Computed values

ordered Na2Al0.5Ga0.5F5 in C2/m
functional: N12-SX
calculated bandgap: 8.3 eV

AsRb2Tl in Amm2
functional: r2SCAN
B0: 16 GPa

CuGaCl2I2 in P1, Se substituting for Cl (site 1 of 2), 1 in 12
functional: PBEsol
substitution energy E_sub: 1.7 eV

Ba3Ti4O9 in R-3m, Cs substituting for Ba (12-fold site), 1 in 6
functional: LDA
density of electronic states g(E) within roughly 0.4 eV on either side of the Fermi level: 0.529 states/eV per atom

Ga2Ir2La in P4/nmm
functional: r2SCAN
unit-cell parameter a: 4.310 Å
cell length c: 10.19 Å
crystallographic density Dx: 11.63 g cm⁻³
nearest-neighbor distance averaged over all atoms: 2.658 Å
min. internuclear distance: 2.498 Å

Si4TaW in C2/m, neutral missing Ta atom, 36-atom supercell
functional: HISS
density of electronic states g(E) within roughly 0.4 eV on either side of the Fermi level: 0.220 states/eV per atom

Ca2GeP2 in Cmc2_1, neutral missing P atom (5-fold site), pure-element reservoirs, 30-atom supercell
functional: r2SCAN
formation enthalpy: 1.9 eV

Ge6S2Se3SnTe2 in Imm2
functional: BLYP
remark: doubtful: it includes the strain energy of another functional's geometry
enthalpy of formation: -0.2 eV per atom

LaCr6S8 in R-3
functional: HSE06
density of electronic states g(E) within roughly 0.4 eV on either side of the Fermi level: 0.368 states/eV per atom

ordered KNaSe0.5Te0.5 in P4mm, Rb dopant on a Na site, on 1 of 8 sublattice sites
functional: HSE06
substitution energy E_sub: 0.7 eV

Ba8Rh3Ag in R-3m
functional: PBEsol
density of electronic states g(E) within roughly 0.4 eV on either side of the Fermi level: 0.613 states/eV per atom

PbCdSn2S4 in Pm, neutral Sn vacancy (3-fold site), 32-atom cell, from the pure elements
functional: PET-MAD-S 1.6 (machine-learned potential)
remark: doubtful: it includes the strain energy of another functional's geometry
formation enthalpy: 0.7 eV

ordered CdSe0.75Te0.25 in R3m, (11-20) face, 6.6 Å slab
functional: HISS
calculated direct band gap: 2.560 eV

OSc3Sn in C2/m, Mn dopant on a Sn site, on 1 of 6 sublattice sites
functional: PBEsol+DMFT
largest long-lived d-shell local moment in the paramagnetic state: 2.241 μB
maximum instantaneous local moment of a d shell: 2.965 μB

Sn2PbCd2S5 in C2/m
functional: MS-PBEl
calculated bandgap: 0.4 eV

FeNi5Pd2 in Pbam
functional: HISS
remark: doubtful: the cells may be in different spin or electronic states, so their differences needn't come from the stated change
density of electronic states g(E) within roughly 0.4 eV on either side of the Fermi level: 0.249 states/eV per atom
spin polarization ratio near the Fermi energy: -27.01 %
maximum spin magnetic moment on a single atom: 3.413 μB